Crystal  Symmetry  Case  Theory  Remark  Result
C₂₆H₁₀F₂N₄S₂  #2  at 3 GPa  LAK  -  hole mass (harmonic mean over directions) 1.329 m_e
As₄GeS₈  #216  -  DFT (PBEsol)  -  hole mass (harmonic mean over directions) 0.628 m_e; shear modulus (Hill average) 9.83 GPa; Young's modulus (Hill average) 27.50 GPa; elastic constant C11 56.12 GPa; elastic constant C12 40.00 GPa
LiLa2FeO6  R-3  -3% biaxial strain in the (11-20) plane  hybrid DFT (HSE06)  not the ground state  hole mass (harmonic mean over directions) 1.244 m_e; largest spin moment on one atom 2.660 μB; energy relative to the unstrained cell 17.86 meV/atom; mean in-plane stress, positive in tension -9.069 GPa
PbCd4Se5  Imm2  -4.5% uniaxial strain along [001], other dimensions held  DFT (PBEsol)  doubtful  hole mass (harmonic mean over directions) 4.466 m_e
YNaSn₂S₄  #10  -  EV93  -  hole mass (harmonic mean over directions) 0.436 m_e
Sn₂Ge₂SeTe₃  #6  -  EV93  -  hole mass (harmonic mean over directions) 0.348 m_e
C₃₄H₄₄  #2  at 3 GPa  r2SCAN+D3(BJ)  doubtful  hole mass (harmonic mean over directions) 3.967 m_e
AgAlSTe  #1  ordered P1 structure with 58% unlike-atom pairs  DFT (PBEsol)  -  hole mass (harmonic mean over directions) 0.445 m_e; energy relative to the I212121 order 1.001 meV/atom
C₄H₆N₄O₃Se₂  #2  at 3 GPa  rVV10  -  hole mass (harmonic mean over directions) 3.508 m_e
B₇N₄P₃  #119  -  DFT (r2SCAN)  doubtful  hole mass (harmonic mean over directions) 0.344 m_e
Al4CN2Se  I-42m  -  MS2  doubtful  hole mass (harmonic mean over directions) 0.735 m_e
BaPbHf₂O₆  #25  under +4.5% shear between [001] and [010]  vdW-DF-cx  doubtful  hole mass (harmonic mean over directions) 1.574 m_e